At the optB88-vdW//rev-vdW-DF2 level, the reaction Zr(MeCp)(CH3)* → Zr(MeCp)* + CH3* on Si-terminated ZrSi2(021) (axes c < a < b) (remark: this method puts whole depositions too far uphill) shows a ΔrE for separately adsorbed species of -1.11 eV. At the r2SCAN+rVV10//rev-vdW-DF2 level, the loss of one H atom from adsorbed CH3CH2I to the Rh(111) surface, leaving CH2CH2I* and H*, at a fluorine precoverage of 9.9 atoms per nm² (lateral cell area: 1.01 nm²) (remark: not checked against measurements; the slab's lower magnetic state isn't used) shows a ΔrE for separately adsorbed species of 0.63 eV. At the r2SCAN+rVV10 level, the reaction SiH2Cl2 → SiH2Cl* + Cl* (dissociative adsorption) on adsorbate-free Nb(110) (lateral cell area of 1.23 nm²) (remark: not checked against measurements) shows an energy change from the separated reactants to the product, at the best site located of -3.97 eV. According to rev-vdW-DF2, the reaction SiFI3* → SiFI2* + I* on Mo/Si-terminated tetragonal MoSi2(110) (remark: not checked against measurements) has a ΔrE for separately adsorbed species of -0.70 eV. At the rev-vdW-DF2 on r2SCAN+rVV10 geometries level, the reaction Al-O + H2 → Al-H + H-O of one molecule with one Al-O bond in LaAlO3 glass (at a representative 1.76 Å Al–O bond, with the attacked Al coordinated by 4 O, and the leaving O by 2 Al and 1 La at 113° and 125° to that bond) (remark: the same calculation in r2SCAN+rVV10 missed its lab check on reaction energies; a learned potential made the glass; other bonds change too; the search is unsure in glasses with a metal; the attacked bond doesn't fully break) shows an energy of reaction from the separated gas molecule and glass, negative when energetically favored of 1.65 eV. According to rev-vdW-DF2, Ru(C2H5)Cl3(ads) → Ru(C2H4)Cl3(ads) + H(ads) on RuAl(110) with mixed Al/Ru termination (remark: this method puts whole depositions too far uphill) has a ΔrE for separately adsorbed species of -0.26 eV. According to HSE06-D3(BJ)//r2SCAN+rVV10, the reaction NH3(g) → NH2* + H* (dissociative adsorption; NH2 goes to the In rest atom and H to the In adatom) at an adatom and the nearest rest atom (bare In and bare In) on clean InN(0001) 2x2, In adatom model (lateral cell area of 1.30 nm²) (remark: not checked against measurements; its electronic state is in doubt; the path was followed in a higher electronic state) has a reaction energy relative to the separated reactants of -1.49 eV. At the r2SCAN+rVV10 level, the reaction Si-O + CH3OH → Si-OCH3 + H-O of one molecule with one Si-O bond in Si40O40N18C10H14 model of amorphous SiOCN with 11 at.% hydrogen (local geometry of one site selected for a low transition state: Si–O 1.63 Å, Si–O–Si 156°, 4 O nearest neighbours at the attacked Si, 2 Si at the leaving O) (remark: this method missed its lab check on reaction energies; the glass is a bond-switching model) shows an energy of reaction from the separated gas molecule and glass, negative when energetically favored of -0.89 eV. According to rev-vdW-DF2, CH3CHC* → CH2CHC* + H* on the Al-terminated D0₂₃ ZrAl3(110) surface (remark: not checked against measurements) has a ΔrE for separately adsorbed species of 0.11 eV. At the RPBE//rev-vdW-DF2 level, the reaction CH2C(CH)NCCHN* → CH2C(C)NCCHN* + H* on Co/Si-terminated CoSi2(110) (remark: not checked against measurements) shows a ΔrE for separately adsorbed species of 1.13 eV. According to optB88-vdW//rev-vdW-DF2, the reaction CH3C* → CH2C* + H* on Hf/N-terminated HfN(100) (remark: not checked against measurements) has a ΔrE for separately adsorbed species of -0.29 eV. At the r2SCAN+rVV10//rev-vdW-DF2 level, the reaction Cu(CF3C(O)CC(CF3)O)(hfac)* → Cu(hfac)* + CF3C(O)CC(CF3)O* on Al/Cu-terminated η2-CuAl(001) (axes b < c < a) (hfac: hexafluoroacetylacetonate) (remark: this method puts whole depositions too far uphill) shows a ΔrE for separately adsorbed species of -0.52 eV.